DFT results

1. bare Ir(111), surface Ir atom (bonded to 9 Ir, and to C of the adsorbate; 0.1 Å above the adsorbate-free surface's top heavy atom; one of 3 alike) beside intact adsorbed dicobalt hexacarbonyl tert-butylacetylene, coverage 0.63 per nm²: r2SCAN ΔSCF on r2SCAN+rVV10 geometries (remark: its lab check passed, but had no case like this; partly dissociated, with a bond stretched by over 18%; at best metastable, as a reacted form is lower) core-level Ir 4f7/2 binding energy (from the Fermi level, calibrated to one measured line) 60.75 eV, core-level Ir 4f7/2 binding-energy shift (relative to the substrate's own line) -0.06 eV, initial-state part of the Ir 4f7/2 shift (relative to the substrate's own line) -0.24 eV, final-state (screening) part of the Ir 4f7/2 shift (relative to the substrate's own line) 0.18 eV